Calculated properties

We ran ωB97X-D3(BJ) on the gas-phase reaction HfCl4 + HOSiH2OSiH2OH → Hf(OSiH2OSiH2OH)Cl3 + HCl (second reactant: a molecular model of a pair of neighbouring silanols; surface modeled: silica) (remark: the new group bends back onto the metal, which a surface may not allow) and found that its d(Hf–O) of the new bond in the first product is 1.93 angstrom, its Mayer bond order of the new Hf-O bond in the first product is 1.04 and its Hirshfeld stockholder charge on the first product's hafnium atom is 0.69 e. We ran B3LYP-D4/C-PCM on the intermediate in the aqueous cleavage of the Hf-O bond of Hf(OH)2F-OHf(OH)3 (a cluster model of HfO2) by HCl (3 further explicit waters, etchant at 1 mol/L, its parts already together, a path on which the metal first binds the new group; at this point: with the bond whole and a new group other than water on the metal) and found that its length of the Hf–O bond to the leaving group is 2.187 angstrom, its Hf–Cl bond distance (new bond) is 2.567 angstrom and its angle between the newly formed bond and the leaving-group bond is 84 °. When the third transition state in the aqueous cleavage of the Hf-O bond of Hf(OH)3-OSi(OH)3 (a cluster model of a silicate of Hf) by HF with H3O⁺ (3 further explicit waters, etchant at 1 mol/L, its parts already together, a path on which the metal first binds the new group; at this point: Hf-O breaks) is calculated with B3LYP-D4/C-PCM, the length of the Hf–O bond to the leaving group is 2.853 angstrom and the magnitude of the imaginary frequency ν‡ is 90 cm⁻¹. When the first transition state in the aqueous cleavage of the Hf-O bond of HfF3-OSi(OH)3 (a cluster model of a silicate of Hf) by HF2⁻ (3 further explicit waters, etchant at 1 mol/L, a path on which the metal first binds the new group; at this point: Hf-F forms) is calculated with B3LYP-D4/C-PCM, the length of the Hf–O bond to the leaving group is 2.027 angstrom, the magnitude of the imaginary frequency ν‡ is 116 cm⁻¹, the Hf-F distance (forming bond) is 2.915 angstrom and the forming bond–leaving group bond angle is 81 °. When the HfO₂ model cluster Hf(OH)₃-OHf(OH)₃ at the first transition state of its hafnium–oxygen bond cleavage by H₂SO₄ in aqueous medium (3 further explicit waters, etchant at 1 mol/L, its parts already together, a path on which the metal first binds the new group; at this point: Hf-O forms) is calculated with B3LYP-D4/C-PCM, the length of the Hf–O bond to the leaving group is 2.131 angstrom, the magnitude of the imaginary frequency ν‡ is 64 cm⁻¹, the Hf-O distance (forming bond) is 3.283 angstrom and the forming bond–leaving group bond angle is 67 °. When the transition state of the gas-phase reaction Hf(CH3O)3Cp + cyclo[NHSiH2NHSiH2] → Hf(cyclo[NSiH2NHSiH2])(CH3O)2Cp + CH3OH (singlet path; second reactant: a molecular model of a silazane ring of two Si; surface modeled: silicon nitride) is calculated with ωB97X-D3(BJ), the length of the breaking Hf–O bond is 2.25 angstrom, the Mayer bond order of the breaking Hf–O bond is 0.49, the length of the breaking H–N bond is 1.41 angstrom, the Mayer bond order of the breaking H–N bond is 0.29, the Hf-N distance (forming bond) is 2.22 angstrom and the MBO of the forming Hf–N bond is 0.59. We ran B3LYP-D4/C-PCM on the fourth intermediate in the aqueous cleavage of the Hf-O bond of Hf(OH)3-OHf(OH)3 (a cluster model of HfO2) by H2O2 (keeping its O-O bond) (3 further explicit waters, etchant at 1 mol/L, a path on which the metal first binds the new group; at this point: with the bond whole and a new group other than water on the metal) and found that its length of the Hf–O bond to the leaving group is 2.524 angstrom. We ran B3LYP-D4/C-PCM on the third transition state in the aqueous cleavage of the Hf-O bond of Hf(OH)3-OTi(OH)3 (a cluster model of doped or mixed HfO2) by H2O2 (keeping its O-O bond) (3 further explicit waters, etchant at 1 mol/L, a path on which the metal first binds the new group; at this point: Hf-O breaks) and found that its length of the Hf–O bond to the leaving group is 3.251 angstrom and its magnitude of the imaginary frequency ν‡ is 104 cm⁻¹. When an intermediate minimum on the potential energy surface for the gas-phase ligand exchange Hf(CH₃O)₄ + AlH₃ → HfH(CH₃O)₃ + AlH₂(CH₃O) (2S+1 = 1, both reactant-side and product-side bonds present) is calculated with ωB97X-D3(BJ), the Hf-O bond length (bond that breaks during the reaction) is 2.12 angstrom, the Mayer bond order of the Hf–O bond broken in the reaction is 0.53, the Al-H bond length (bond that breaks during the reaction) is 1.66 angstrom, the Mayer bond order of the Al–H bond broken in the reaction is 0.63, the Hf-H internuclear distance for the bond formed in going from reactants to products is 2.14 angstrom and the Mayer bond order of the Hf–H bond formed in the reaction is 0.30. When the intermediate in the aqueous cleavage of the Hf-O bond of Hf(OH)3-OHf(OH)3 (a cluster model of HfO2) by HF with H3O⁺ (3 further explicit waters, etchant at 1 mol/L, its parts already together, a path on which the metal first binds the new group; at this point: with the bond whole and a new group other than water on the metal) is calculated with B3LYP-D4/C-PCM, the length of the Hf–O bond to the leaving group is 2.176 angstrom, the Hf–F bond distance (new bond) is 1.993 angstrom and the angle between the newly formed bond and the leaving-group bond is 89 °. When the second transition state in the aqueous cleavage of the Hf-O bond of Hf(OH)3-OZr(OH)3 (a cluster model of doped or mixed HfO2) by F⁻ (3 further explicit waters, etchant at 1 mol/L, a path on which the metal first binds the new group; at this point: 2 H transfers) is calculated with B3LYP-D4/C-PCM, the length of the Hf–O bond to the leaving group is 2.081 angstrom and the magnitude of the imaginary frequency ν‡ is 626 cm⁻¹. When the intermediate in the aqueous cleavage of the Hf-O bond of Hf(OH)3-OY(OH)2(H2O) (a cluster model of doped or mixed HfO2) by HF (3 further explicit waters, etchant at 1 mol/L, a path on which the metal first binds the new group; at this point: with the bond whole and a new group other than water on the metal) is calculated with B3LYP-D4/C-PCM, the length of the Hf–O bond to the leaving group is 2.212 angstrom, the Hf–F bond distance (new bond) is 2.034 angstrom and the angle between the newly formed bond and the leaving-group bond is 88 °. We ran ωB97X-D3(BJ) on the product complex of the gas-phase reaction Hf(CH3O)(MeCp)2(CH3) + cyclo[NHSiH2NHSiH2] → Hf(cyclo[NSiH2NHSiH2])(MeCp)2(CH3) + CH3OH (singlet; second reactant: a molecular model of a silazane ring of two Si; surface modeled: silicon nitride) and found that its Hf-O bond length (bond that breaks during the reaction) is 3.69 angstrom, its Mayer bond order of the Hf–O bond broken in the reaction is 0.08, its H-N bond length (bond that breaks during the reaction) is 1.97 angstrom, its Mayer bond order of the H–N bond broken in the reaction is 0.06, its Hf-N internuclear distance for the bond formed in going from reactants to products is 2.09 angstrom and its Mayer bond order of the Hf–N bond formed in the reaction is 0.84. When the transition state in the aqueous cleavage of the Hf-O bond of Hf(OH)3-OHf(OH)3 (a cluster model of HfO2) by water (helped by NH3) (3 further explicit waters, etchant at 1 mol/L, hydrolysis; at this point: Hf-O breaks) is calculated with B3LYP-D4/C-PCM, the length of the Hf–O bond to the leaving group is 3.063 angstrom and the magnitude of the imaginary frequency ν‡ is 98 cm⁻¹. When the gas-phase reaction HfCpCl3 + SiH3OH → Hf(OSiH3)CpCl2 + HCl (second reactant: a molecular model of a lone silanol, in its smallest model; surface modeled: silica) is calculated with ωB97X-D3(BJ), the d(Hf–O) of the new bond in the first product is 1.93 angstrom, the Mayer bond order of the new Hf-O bond in the first product is 1.04, the Hirshfeld stockholder charge on the first product's hafnium atom is 0.64 e, the length of the new hydrogen–chlorine bond in the second reaction product is 1.28 angstrom and the Mayer bond order of the new H-Cl bond in the second product is 0.99. When the second transition state in the aqueous cleavage of the Hf-O bond of Hf(OH)3-OHf(OH)3 (a cluster model of HfO2) by H2PO4⁻ (3 further explicit waters, etchant at 1 mol/L, a path on which the metal first binds the new group; at this point: H transfer) is calculated with B3LYP-D4/C-PCM, the length of the Hf–O bond to the leaving group is 2.008 angstrom and the magnitude of the imaginary frequency ν‡ is 464 cm⁻¹. When the second transition state in the aqueous cleavage of the Hf-O bond of Hf(OH)3-OTi(OH)3 (a cluster model of doped or mixed HfO2) by HF (3 further explicit waters, etchant at 1 mol/L, a path on which the metal first binds the new group; at this point: H transfer) is calculated with B3LYP-D4/C-PCM, the length of the Hf–O bond to the leaving group is 2.102 angstrom and the magnitude of the imaginary frequency ν‡ is 667 cm⁻¹. We ran B3LYP-D4/C-PCM on the first transition state in the aqueous cleavage of the Hf-O bond of Hf(OH)3-OTi(OH)3 (a cluster model of doped or mixed HfO2) by HF2⁻ (3 further explicit waters, etchant at 1 mol/L, a path on which the metal first binds the new group; at this point: Hf-F forms) (remark: the vibrations don't confirm a saddle) and found that its length of the Hf–O bond to the leaving group is 2.022 angstrom, its Hf-F distance (forming bond) is 3.186 angstrom and its forming bond–leaving group bond angle is 74 °. When gaseous HfOI2 (name: diiodooxohafnium) is calculated with ωB97X-D3(BJ), the internuclear separation R(Hf–O) is 1.737 angstrom, the Hf–I distance (center to ligand) is 2.699 angstrom, the I–Hf–I valence angle is 128 ° and the angle I-Hf-O is 116 °. When the first transition state in the aqueous cleavage of the Hf-O bond of Hf(OH)3-OHf(OH)3 (a cluster model of HfO2) by two HF (3 further explicit waters, etchant at 1 mol/L, its parts already together, a path on which the metal first binds the new group; at this point: Hf-F forms and H transfer) is calculated with B3LYP-D4/C-PCM, the length of the Hf–O bond to the leaving group is 2.143 angstrom, the magnitude of the imaginary frequency ν‡ is 76 cm⁻¹, the Hf-F distance (forming bond) is 3.141 angstrom and the forming bond–leaving group bond angle is 77 °. When the transition state in the aqueous cleavage of the Hf-O bond of Hf(OH)3-OZr(OH)3 (a cluster model of doped or mixed HfO2) by OH⁻ (3 further explicit waters, etchant at 1 mol/L, hydrolysis; at this point: Hf-O breaks) is calculated with B3LYP-D4/C-PCM, the length of the Hf–O bond to the leaving group is 3.328 angstrom and the magnitude of the imaginary frequency ν‡ is 54 cm⁻¹. When the gas-phase reaction HfI4 + Si(OH)(NH2)3 → Hf(OSi(NH2)3)I3 + HI (second reactant: a molecular model of a silanol on nitride; surface modeled: silicon nitride) is calculated with ωB97X-D3(BJ) (remark: the new group bends back onto the metal, which a surface may not allow), the d(Hf–O) of the new bond in the first product is 1.94 angstrom, the Mayer bond order of the new Hf-O bond in the first product is 1.09 and the Hirshfeld stockholder charge on the first product's hafnium atom is 0.52 e. We ran ωB97X-D3(BJ) on the transition state of the gas-phase reaction Hf(N(CH3)2)3Cp + HOSiH2OSiH2OH → Hf(OSiH2OSiH2OH)(N(CH3)2)3 + CpH (singlet path; path: proton relay through the neighboring OH; second reactant: a molecular model of a pair of neighbouring silanols; surface modeled: silica) and found that its Hf-O distance (forming bond) is 2.13 angstrom, its MBO of the forming Hf–O bond is 0.56, its H-C distance (forming bond) is 1.50 angstrom, its MBO of the forming H–C bond is 0.42, its H-O distance (forming bond) is 1.07 angstrom and its MBO of the forming H–O bond is 0.69. We ran B3LYP-D4/C-PCM on the first transition state in the aqueous cleavage of the Hf-O bond of HfF3-OSi(OH)3 (a cluster model of a silicate of Hf) by HF (3 further explicit waters, etchant at 1 mol/L, a path on which the metal first binds the new group; at this point: Hf-F forms) and found that its length of the Hf–O bond to the leaving group is 2.032 angstrom, its magnitude of the imaginary frequency ν‡ is 94 cm⁻¹, its Hf-F distance (forming bond) is 2.868 angstrom and its forming bond–leaving group bond angle is 86 °. When the HfO₂ model cluster Hf(OH)₃-OHf(OH)₃ at the first transition state of its hafnium–oxygen bond cleavage by HCl in aqueous medium (3 further explicit waters, etchant at 1 mol/L, its parts already together, a path on which the metal first binds the new group; at this point: Hf-Cl forms) is calculated with B3LYP-D4/C-PCM, the length of the Hf–O bond to the leaving group is 2.162 angstrom, the magnitude of the imaginary frequency ν‡ is 82 cm⁻¹, the Hf-Cl distance (forming bond) is 3.120 angstrom and the forming bond–leaving group bond angle is 77 °. When the reactant complex of the gas-phase reaction Hf(CH3O)3Cp + B(OH)(OSiH3)2 → Hf(OB(OSiH3)2)(CH3O)2Cp + CH3OH (singlet; second reactant: a molecular model of boron's hydroxyl; surface modeled: silica) is calculated with ωB97X-D3(BJ), the Hf-O bond length (bond that breaks during the reaction) is 1.95 angstrom, the Mayer bond order of the Hf–O bond broken in the reaction is 1.05, the H-O bond length (bond that breaks during the reaction) is 0.96 angstrom, the Mayer bond order of the H–O bond broken in the reaction is 0.89, the Hf-O internuclear distance for the bond formed in going from reactants to products is 2.23 angstrom and the Mayer bond order of the Hf–O bond formed in the reaction is 0.47. We ran B3LYP-D4/C-PCM on the second transition state in the aqueous cleavage of the Hf-O bond of Hf(OH)3-OZr(OH)3 (a cluster model of doped or mixed HfO2) by HF2⁻ (3 further explicit waters, etchant at 1 mol/L, a path on which the metal first binds the new group; at this point: Hf-F forms and H transfer) and found that its length of the Hf–O bond to the leaving group is 1.976 angstrom, its magnitude of the imaginary frequency ν‡ is 74 cm⁻¹, its Hf-F distance (forming bond) is 3.343 angstrom and its forming bond–leaving group bond angle is 67 °. We ran B3LYP-D4/C-PCM on the first intermediate in the aqueous cleavage of the Hf-O bond of Hf(OH)3-OHf(OH)3 (a cluster model of HfO2) by F⁻ (no further explicit waters, etchant at 1 mol/L, a path on which the metal first binds the new group; at this point: with the bond whole and a new group other than water on the metal) and found that its length of the Hf–O bond to the leaving group is 2.016 angstrom, its Hf–F bond distance (new bond) is 2.040 angstrom and its angle between the newly formed bond and the leaving-group bond is 93 °. We ran ωB97X-D3(BJ) on gaseous HfOF⁺ (singlet, cation of: fluorooxohafnium) and found that its internuclear separation R(Hf–O) is 1.703 angstrom, its internuclear separation R(Hf–F) is 1.867 angstrom and its angle F-Hf-O is 107 °. When the gas-phase reaction Hf(CH3O)(MeCp)2(CH3) + cyclo[NHSiH2NHSiH2] → Hf(cyclo[NSiH2NHSiH2])(MeCp)2(CH3) + CH3OH (second reactant: a molecular model of a silazane ring of two Si; surface modeled: silicon nitride) is calculated with ωB97X-D3(BJ), the Hf–O bond distance (reacting bond, first reactant) is 1.95 angstrom, the first-reactant Mayer bond order for the Hf–O bond that undergoes reaction is 1.03 and the Hirshfeld stockholder charge of the first reactant's hafnium atom is 0.56 e. When the metathesis reaction Hf(CH₃O)₄ + Al(CH₃)₃ → Hf(CH₃O)₃(CH₃) + Al(CH₃O)(CH₃)₂ in the gas phase is calculated with ωB97X-D3(BJ), the Hf–O bond distance (reacting bond, first reactant) is 1.93 angstrom, the first-reactant Mayer bond order for the Hf–O bond that undergoes reaction is 0.98, the Hirshfeld stockholder charge of the first reactant's hafnium atom is 0.88 e, the Al–C bond length (reacting bond, second reactant) is 1.96 angstrom, the Al–C Mayer bond order in the second reactant (reacting bond) is 1.05 and the Hirshfeld charge on Al in the second reactant is 0.59 e. When gaseous Hf(OtBu)3 (name: tris(tert-butoxo)hafnium) is calculated with ωB97X-D3(BJ), the Hf–O distance (center to ligand) is 1.927 angstrom, the θ_min(O–Hf–O) is 119 ° and the ∠(O–Hf–O)_max is 120 °.